| Crystal | System | Method | Remark | K(film)–Ru(electrode) contacts per unit interface area [per nm²] | d_min(K_film–Ru_electrode) [Å] | avg. contact length, film K to electrode Ru [Å] | K(film)–Sr(electrode) contacts per unit interface area [per nm²] | d_min(K_film–Sr_electrode) [Å] | avg. contact length, film K to electrode Sr [Å] |
|---|---|---|---|---|---|---|---|---|---|
| tetragonal (P4mm) KNbO3(001) sandwiched between RuO2-terminated SrRuO3(001) electrodes under short-circuit conditions | 17 cation planes thick, ending in KO, cubic perovskite SrRuO3 strained to fit the film, abrupt single-domain model, at the interface that the polarization points toward | r2SCAN+rVV10 | not checked against measurements | 25.4 | 3.38 | 3.38 | 6.3 | 3.80 | 3.80 |